r²SCAN+rVV10 on rescaled rev-vdW-DF2 geometries gives one O atom filling a single Ni vacancy 4.0 Å beneath the Ni/Si-terminated (111) facet of NiSi (b < a < c setting, O relaxes off-site) (remark: the same calculation in rev-vdW-DF2 missed its lab check on pure metals; a whole plane shifted sideways, so it may depend on the slab's size) a substitutional defect formation energy E<sub>f</sub> (μ_O from gas-phase H<sub>2</sub>O minus H<sub>2</sub>, μ_Ni from the ferromagnetic elemental solid) of 2.13 eV.
r²SCAN+rVV10 predicts that the removal of one surface atom as HfF4(g) on monoclinic HfO<sub>2</sub>(-111) bearing 2.3 terminal and 2.3 bridging OH groups per nm², after uptake of 6.1 HF per nm² (surface unit cell of 1.31 nm²) (remark: not checked against measurements; a rebuilt layer, which a real surface needn't reach; an upper bound) has an E<sub>removal</sub> (easiest site found, any ligands from the surface) of 6.66 eV.
r2SCAN meta-GGA gives an In atom (bonded to 6 O and 1 H; to 6 O without the defect; 2.29 Å from the defect) at interstitial H (charge -1; as H on metal; nearest metals Ga at 1.7 Å, In at 2.3 Å, Ga at 2.5 Å, In at 2.8 Å and In at 3.1 Å) in amorphous In-Ga oxide (In:Ga = 1:5) (remark: not checked against measurements; a learned potential made the glass; usually not the lowest form at this charge; without the cell's charged background, about 0.2 eV higher per unit of positive charge; with the core hole its sign may differ) an In 1s binding energy shift in the initial-state approximation, relative to the In mean in the pristine film of 0.12 eV and an initial-state contribution to the In 1s binding energy shift, referenced to the same atom with no defect present of -0.08 eV.
r²SCAN+rVV10 predicts that the band of the rock of NH2 bonded to Ga (mixed with the wag of NH2 bonded to Ga; the 2nd highest in wavenumber of 3 such; 4 modes per cell) on GaN(0001) with NH<sub>2</sub> and NH<sub>3</sub> coadsorbed in a 3:1 ratio and occupying all top-layer Ga sites (1.0 nm² supercell) (remark: the slab has an unscreened polarization field) has an assigned motion's contribution to the vibrational band of 75 %.
RPBE gives the hcp-Ti(0001)/fcc-Cu(111) heterointerface (from bottom to top, interface supercell of 3:4 surface cells, strain no more than 0.3%, close-packed rows 30° off those of the crystal before) (remark: the same calculation in r2SCAN missed its lab check; an idealized interface) a work of adhesion between the lower Ti and the upper Cu of 2.77 J/m².
CCSD(T)//ωB97X-D3(BJ) predicts that the appearance of O⁺ from gaseous TiOCl<sub>2</sub> under electron impact (co-products: TiCl<sub>2</sub> + 2 e⁻) (remark: not checked against measurements; a large triples correction) has a thermodynamic energy threshold E<sub>thr</sub> at 0 K of 20.35 eV.
HSE06 on r²SCAN geometries predicts that an O atom (bonded to 3 In and 1 Zn; 2.76 Å from the defect) at an O vacancy holding two H (charge +2; as one H on metal and a hydroxyl; the missing O was bonded to 4 In; nearest metals In at 2.0 Å, In at 2.1 Å, In at 2.4 Å, In at 2.6 Å and In at 3.5 Å) in amorphous indium-zinc oxide (1:1 In:Zn) (remark: such values missed their lab check; a learned potential made the glass) has a NQCC C_Q for ¹⁷O of 1.87 MHz.
r2SCAN meta-GGA predicts that an O vacancy with added Cl near the interface of orthorhombic Hf0.5Zr0.5O2(100) on amorphous SiO2 (0.3 Å into the orthorhombic Hf0.5Zr0.5O2 from interface 1) (remark: one site in one model; includes a wider rearrangement of the stack; not checked against measurements) has a passivation reaction energy (negative if exothermic) exchanging atoms with Cl2 molecules (Fermi level at mid-gap of orthorhombic Hf0.5Zr0.5O2) of -1.15 eV and a passivation reaction energy (negative if exothermic) from HCl, releasing 1/2 H2 (Fermi level at mid-gap of orthorhombic Hf0.5Zr0.5O2) of -0.18 eV.
r2SCAN meta-GGA predicts that the point defect La<sub>Ga</sub> in ZnInGaO<sub>4</sub> [R3m, no. 160] (ordered approximant, zero net defect charge) has a distance between La and its 3 nearest O neighbours of 2.25 angstrom, a radial force constant k<sub>r</sub> between La and each of its 3 nearest O neighbours of 9.0 eV/Å², an interatomic distance r(La–O) to the 4th closest O atom of 2.29 angstrom, a bond-stretching force constant k between La and its 4th closest O atom of 6.4 eV/Å², an interatomic distance r(La–O) to the 5th closest O atom of 2.31 angstrom and a bond-stretching force constant k between La and its 5th closest O atom of 6.0 eV/Å².
transition-state theory on RPBE//r²SCAN+rVV10 predicts that the etch step (*NH)2(*O)SiF + HF(g) → (*NH)(*O)SiF2···*NH2 (HF adding across the Si-N back bond; NH in place of two of the site's O neighbours) on silanol-terminated alpha-cristobalite SiO<sub>2</sub> (101) surface, 4.9 OH nm⁻², all single silanols (surface unit cell of 1.63 nm²) (remark: r2SCAN+rVV10 missed its lab check on barriers; a lower path may exist) has a base-10 logarithm of the forward rate per unoccupied site in s⁻¹, from the gas at 1 Torr, 25 °C of -8.2, a base-10 logarithm of the forward rate per unoccupied site in s⁻¹, from the gas at 1 Torr, 250 °C of -3.7, a base-10 logarithm of the forward rate per unoccupied site in s⁻¹, from the gas at 1 Torr, 600 °C of -1.3, a log10(k/s⁻¹) from the adsorbed state at 25 °C of -0.9 and a log10(k/s⁻¹) from the adsorbed state at 250 °C of 5.0.
ωB97M-V//ωB97X-D3(BJ) gives gaseous Hf(OEt) (name: ethoxohafnium) (remark: not checked against measurements) an adiabatic ionisation potential (AIP) of 6.02 eV.
LDA on r²SCAN+rVV10 geometries predicts that the Al(111)/w-Al<sub>0.67</sub>Sc<sub>0.33</sub>N(0001)/Al(111) capacitor in short circuit (8 cation planes thick, ordered alloy with zigzag chains of the rarer cation, fcc Al strained to fit the film, abrupt single-domain model, with 1/3 N added for each outermost cation at its top interface) (remark: not checked against measurements; an electrode reconstructed) has a difference in average electron barrier height of the two interfaces (polarization up minus down) of -0.10 eV and a [E(P↑) − E(P↓)]/A of 0.08 J/m².